Simulation summary

r2SCAN run on zinc impurity at the (10-11)[1-210] symmetric tilt boundary in hexagonal close-packed ruthenium, areal solute density 1/0.66 nm⁻² (remark: only its sign was checked against measurements) finished: Δ(2γ_int) per solute atom in the Rice-Wang model, solute at its most stable site on either fracture surface (negative = embrittling) = -0.93 eV, solute-induced change in work of separation, with the solute at its most stable site on either fracture surface = -0.23 J m-2